Simulation summary

Q: What does HSE06 hybrid DFT give for V2SiO5 [I41/amd]?
A: The calculated lowest direct bandgap is 3.08 eV.

Task: estimate the r2SCAN meta-GGA result for Sn₁₅AlPt₁₆Mg₃₂ [Fmm2].
Answer: average volume per atom 19.4 Å^3/atom

Q: What does r2SCAN meta-GGA give for CuK₂Cl₃ [Pnma]?
A: The average volume per atom is 25.7 Å^3/atom.

Q: What does r2SCAN meta-GGA give for NbLiO₂ [P6₃/mmc]?
A: The energy separation to the next conduction band at the CBM is 0.00 eV, the minimum splitting between the top two valence bands near the VBM is 0.18 eV, the effective hole mass mh* along the direction of smallest mass is 0.54 mₑ, the highest hole effective mass in any crystal direction is 2.00 mₑ, the energy separation between the VBM and the opposite-spin valence band edge is 0.00 eV and the energy separation between the highest and second-highest valence bands at the VBM k-point is 0.44 eV.

Task: estimate the r²SCAN+rVV10 result for Nb2S [C2/m].
Answer: E_f -0.80 eV atom⁻¹

Task: estimate the r2SCAN meta-GGA result for InRuY₄ [F-43m].
Answer: density 5.97 g/cc, energy above the convex hull of competing phases 5 meV/atom, cohesive energy per atom 4.63 eV atom⁻¹ and electronic DOS g(EF) 0.75 per eV per atom

Q: What does r2SCAN meta-GGA give for Ni₂CeSi₃ [I4/mmm]?
A: The average volume per atom is 15.4 Å^3/atom.

Q: What does HSE06 hybrid DFT give for ScInTe3 [P3m1]?
A: The calculated band-gap energy is 1.19 eV.

Q: What does r2SCAN meta-GGA give for orthorhombic perovskite InPrO₃?
A: The density is 7.27 g/cc and the energy above the convex hull of competing phases is -32 meV/atom.

Q: What does r2SCAN meta-GGA give for a (010)-oriented surface of Ta₂Sr₂O₇ [Cmc2₁]?
A: The energy of adsorption of H₂O at a metal or metalloid ion site is -0.78 eV, the energy of adsorption of CO at a metal or metalloid ion site is -0.25 eV and the adsorption energy difference (CO minus H₂O) at a metal or metalloid cation site is 0.53 eV.

Q: What does r2SCAN meta-GGA give for NiAs-type VP [P6₃/mmc]?
A: The largest atom-resolved magnetic moment is 1.14 Bohr magnetons, the μ_0M_s is 0.00 T, the magnitude of the spin polarization at the Fermi level is 0.00 % and the energy gain of the FM state over the most stable alternative spin configuration is -61 meV per magnetic atom.

Q: What does r²SCAN+U give for claudetite II (As₂O₃)?
A: The density is 4.03 g/cc and the energy above the convex hull of competing phases is -118 meV/atom.
In experiments on As2O3 (P21/c), the density is 4020 kg/m³ (monoclinic (claudetite II)).

Task: estimate the r2SCAN meta-GGA result for a (113)-oriented surface of PdPt₂Si [Cmcm].
Answer: work function 5.11 eV

Q: What does r²SCAN+rVV10 give for BaLiAs [P-6m2]?
A: The shear modulus is 26 GPa and the Young's modulus of elasticity is 63 GPa.

Task: estimate the RPBE result for a (100)-oriented surface of Zr₈C₃O₂ [C2/m].
Answer: DFT-RPBE adsorption energy E_ads of H -1.26 eV

Task: estimate the r2SCAN meta-GGA result for a (113)-oriented surface of Ni₅Hf₃ [Cmcm] (NSP calculation).
Answer: work function 4.05 eV

Q: What does r²SCAN+rVV10 give for Tl2BiTe3 [Immm]?
A: The shear modulus is 14 GPa and the Young's modulus of elasticity is 36 GPa.

Q: What does r2SCAN meta-GGA give for a (011)-oriented surface of AlCo₂Pr₂ [Immm]?
A: The work function is 2.62 eV.

Q: What does r2SCAN meta-GGA give for CoFe₂Mn₆ [P2₁/m]?
A: The γ (most stable face and termination) is 1.84 J/m² and the work function ϕ of the energetically favoured termination of the easiest-to-form crystal face is 4.02 eV.

Q: What does r2SCAN meta-GGA give for Ga₄CoFe [I4/mmm]?
A: The shear modulus is 70 GPa and the Young's modulus of elasticity is 173 GPa.

Task: estimate the Slack's formula on r²SCAN+rVV10's elastic constants result for ordered AlSb₀.₂₅As₀.₇₅ [P-43m].
Answer: Slack-model lattice thermal conductivity κL at 300 K 9.0 W m⁻¹ K⁻¹

Task: estimate the r²SCAN+rVV10 result for a (0001)-oriented surface of ScHI₂ [P6₃/mmc].
Answer: semilocal EA 3.32 eV and semilocal IP 5.55 eV

Q: What does HSE06 hybrid DFT give for HfK₂Se₃ [C2/m]?
A: The calculated lowest direct bandgap is 3.02 eV and the calculated E_gap with SO coupling is 2.69 eV.

Task: estimate the HSE06+D3 result for Pd₈SiSe₁₅O₄₀ [P1].
Answer: E_f -0.70 eV atom⁻¹

Task: estimate the r²SCAN+rVV10 result for the (120) surface of Rb2ZrO3 [Pnma].
Answer: surface energy per unit area 0.71 J/m²

Task: estimate the r2SCAN meta-GGA result for a dilute Sn impurity in Co₆Si₂B [P-62m].
Answer: E_sol(Sn) 1.61 eV, solution enthalpy ΔH_sol of Sn at the solid solubility limit 1.61 eV and Sn solute misfit volume ΔV 10.0 Å3

Task: estimate the HSE06 hybrid DFT result for scheelite VSmO₄ (remark: 4f levels left out).
Answer: calculated lowest direct bandgap 4.55 eV

Task: estimate the r2SCAN meta-GGA result for the (100) surface of Nd2CuSn6 [Cmmm].
Answer: surface energy per unit area 0.84 J/m²

Q: What does r2SCAN meta-GGA give for ScTiB4 [P6/mmm]?
A: The calculated band-gap energy is 0.00 eV.

Q: What does r2SCAN meta-GGA give for Ti₁₅CoS₃₂ [R3m]?
A: The magnetic moment is 0.00 Bohr magnetons per atom.

Q: What does the study of doping limits (r²SCAN, against HSE06's band edges) give for spinel In₂ZnO₄ [Fd-3m]?
A: The p-type doping limit above the VBM is 2.04 eV and the n-type doping limit below the conduction band minimum is -0.90 eV.

Task: estimate the r²SCAN+rVV10, against HSE06's band edges result for interstitial Cu in Ba2Cu2S3 [C2/m].
Answer: EC − ED 0.37 eV, EA − EV 1.14 eV and deepest defect level measured from the nearest band edge 0.37 eV